According to GGA-PBEsol, a two-dimensional (2D) nanosheet of boron nitride (BN) (+0.75% biaxial strain in its plane) has an electron affinity of 1.34 eV. At the GGA-PBEsol level, a two-dimensional (2D) nanosheet of platinum diselenide (PtSe2) shows an electron affinity of 4.35 eV. At the DFT-LDA level, a two-dimensional (2D) nanosheet of GeSb2STe3 (remark: doubtful) shows an electron affinity of 4.96 eV. At the DFT-LDA level, a sheet of MoSeTe (-0.75% biaxial strain in its plane) (remark: doubtful) shows an electron affinity of 4.98 eV.